Computed values

rocksalt TiC (Fm-3m, No. 225), +1.5% axial strain along [001] at fixed cross-section
functional: AM05
resistivity times mean free path, ρλ (in the basal plane): 23.46 10⁻¹⁶ Ω m²
resistivity times mean free path, ρλ (along c): 23.00 10⁻¹⁶ Ω m²
energy relative to the unstrained cell: 3.469 meV/atom
uniaxial stress, positive in tension: 7.562 GPa

WO2 (Fm-3m), +1% biaxial strain in the (001) plane, other dimensions held
functional: r2SCAN
resistivity times mean free path, ρλ (in the basal plane): 5.679 10⁻¹⁶ Ω m²
resistivity times mean free path, ρλ (along c): 5.184 10⁻¹⁶ Ω m²
energy relative to the unstrained cell: 4.083 meV/atom
mean in-plane stress, positive in tension: 6.296 GPa

Ir2WSi2 (P-3m1, No. 164)
functional: PBEsol
resistivity times mean free path, ρλ (in the basal plane): 8.845 10⁻¹⁶ Ω m²
resistivity times mean free path, ρλ (along c): 9.303 10⁻¹⁶ Ω m²
Poisson's ratio (Hill average): 0.375
longitudinal speed of sound in a polycrystal: 4.833 km/s
transverse speed of sound in a polycrystal: 2.161 km/s
elastic Debye temperature: 296.5 K

ZnMgSc2 (P4/mmm, No. 123), in the Sc2AgZn lattice
functional: r2SCAN
resistivity times mean free path, ρλ (in the basal plane): 13.38 10⁻¹⁶ Ω m²
resistivity times mean free path, ρλ (along c): 13.92 10⁻¹⁶ Ω m²

Zr2ScSi (I-4m2, No. 119), in the ScZr2Al lattice
functional: PBEsol
resistivity times mean free path, ρλ (in the basal plane): 11.61 10⁻¹⁶ Ω m²
resistivity times mean free path, ρλ (along c): 18.30 10⁻¹⁶ Ω m²

Pt (Fm-3m), +1% uniaxial strain along [111]
functional: r2SCAN+rVV10
resistivity times mean free path, ρλ (in the basal plane): 3.472 10⁻¹⁶ Ω m²
resistivity times mean free path, ρλ (along c): 3.731 10⁻¹⁶ Ω m²
energy relative to the unstrained cell: 0.788 meV/atom
uniaxial stress, positive in tension: 1.794 GPa

LaRh2B2N (I4/mmm)
functional: PBEsol
resistivity times mean free path, ρλ (in the basal plane): 20.97 10⁻¹⁶ Ω m²
resistivity times mean free path, ρλ (along c): 17.59 10⁻¹⁶ Ω m²
Poisson's ratio (Hill average): 0.321
longitudinal speed of sound in a polycrystal: 6.263 km/s
transverse speed of sound in a polycrystal: 3.219 km/s
elastic Debye temperature: 464.6 K

SnLuLa2N (P4/mmm, No. 123)
functional: PBEsol
resistivity times mean free path, ρλ (in the basal plane): 13.72 10⁻¹⁶ Ω m²
resistivity times mean free path, ρλ (along c): 14.32 10⁻¹⁶ Ω m²
Poisson's ratio (Hill average): 0.270
longitudinal speed of sound in a polycrystal: 4.156 km/s
transverse speed of sound in a polycrystal: 2.332 km/s
elastic Debye temperature: 268.1 K

CuPtSr2As2 (P-6m2, No. 187)
functional: PBEsol
resistivity times mean free path, ρλ (in the basal plane): 18.34 10⁻¹⁶ Ω m²
resistivity times mean free path, ρλ (along c): 188.6 10⁻¹⁶ Ω m²
Poisson's ratio (Hill average): 0.280
longitudinal speed of sound in a polycrystal: 4.140 km/s
transverse speed of sound in a polycrystal: 2.290 km/s
elastic Debye temperature: 269.0 K

Ti3Si (I4/mmm, No. 139), in the Ti3Ge lattice
functional: PBEsol
resistivity times mean free path, ρλ (in the basal plane): 11.60 10⁻¹⁶ Ω m²
resistivity times mean free path, ρλ (along c): 15.37 10⁻¹⁶ Ω m²

GaY2Te (R-3m, No. 166), in the La2GaTe lattice
functional: r2SCAN
resistivity times mean free path, ρλ (in the basal plane): 18.94 10⁻¹⁶ Ω m²
resistivity times mean free path, ρλ (along c): 148.4 10⁻¹⁶ Ω m²

TaPt (P4/nmm)
functional: r2SCAN
resistivity times mean free path, ρλ (in the basal plane): 10.43 10⁻¹⁶ Ω m²
resistivity times mean free path, ρλ (along c): 19.78 10⁻¹⁶ Ω m²